First-principles data

According to r2SCAN molecular dynamics, the recoil ejection of SiH from the surface of Si0.5Ge0.5(100)-(2×1) with one H per dimer atom plus 0.8 additional O per nm² (kick along the outward normal to the group SiH as a whole, which has 1 Si-Si, 1 Si-Ge and 1 Si-O bonds to the surface and whose Si lies 1.38 Å below the highest atom, 1.22 nm² cell at 0 K, one trajectory after a recoil of 11.85 eV) has a change in SiH height from 0 to 6.12 fs of 0.53 angstrom, a change in SiH height from 0 to 12.2 fs of 1.00 angstrom, a change in SiH height from 0 to 20.71 fs of 1.55 angstrom, a change in SiH height from 0 to 29.8 fs of 2.01 angstrom, a change in SiH height from 0 to 42.01 fs of 2.51 angstrom and a change in SiH height from 0 to 57.04 fs of 3.02 angstrom.